DFT results

Formula & Space group & Theory & Remark & E_f [eV/atom] & measured \\
\hline
Ga2SeS & P-3m1, no. 164 & DFT-LDA & doubtful: it includes the strain energy of another functional's geometry & -0.62 & - \\
C3Si5 & Amm2 & PET-OMAD-S (machine-learned potential) & - & 0.46 & - \\
Sb2OSe2 & P4/nmm, no. 129 & PBE+D3(BJ) & - & -0.56 & - \\
Ge2ZrTiO6 & P4mm, no. 99 & DFT (PBEsol) & - & -2.28 & - \\
MoOS & Cmmm, no. 65 & DFT (PBE) & - & -1.07 & - \\
rock-salt HgO & Fm-3m & r2SCAN+D3(BJ) & - & -0.28 & HgO (yellow, orthorhombic, Pnma): formation enthalpy = -90.83 kJ/mol (298 K) \\
Mg6SeSTe4 & P3 & r2SCAN meta-GGA & - & -1.20 & - \\
Au3CuSn4 & Pmma & SevenNet-0 (machine-learned potential) & - & -0.14 & - \\
SiC3 & P-4m2, no. 115 & DFT (PBE) & - & 0.40 & - \\
Ta4WN4Cl4 & P3m1, no. 156 & DFT (PBE) & doubtful: it includes the strain energy of another functional's geometry & -0.38 & - \\
Cd6SSe3Te2 & P3m1, no. 156 & DFT-LDA & - & -0.47 & - \\
W2IrAg & Pmm2 & DFT (PBEsol) & doubtful: it includes the strain energy of another functional's geometry & 0.23 & - \\
Pt4Bi7Sb & R3, no. 146 & MACE-MPA-0 (machine-learned potential) & - & -0.29 & - \\
CrMoN2 & P-3m1 & DFT (PBE) & doubtful & -0.45 & - \\
InAl3O6 & R-3 & DFT (PBE) & - & -2.54 & - \\
Ti2TaAl5 & Pmm2, no. 25 & revTPSS & doubtful: it includes the strain energy of another functional's geometry & -0.36 & - \\
CdSn2ZnO4 & Pmm2, no. 25 & r2SCAN meta-GGA & doubtful: it includes the strain energy of another functional's geometry & -1.21 & - \\
Ti2CSi & Pmmn & PET-OMat-S (machine-learned potential) & - & -0.60 & - \\
NdFeGaAl3 & Pmma & DFT (PBE) & - & -0.42 & - \\
AlI3O9 & P63 & DFT (PBEsol) & - & -0.96 & - \\
NbPt3S4Se4 & P2/m, no. 10 & rVV10 & - & -0.45 & - \\
BaAl2TiO6 & P4/mmm, no. 123 & rSCAN & doubtful: it includes the strain energy of another functional's geometry & -2.87 & - \\
TlAlPAs & P3m1, no. 156 & PET-OMAD-S (machine-learned potential) & - & -0.11 & - \\
TiWSe2 & P-3m1 & PET-OMat-S (machine-learned potential) & - & -0.28 & - \\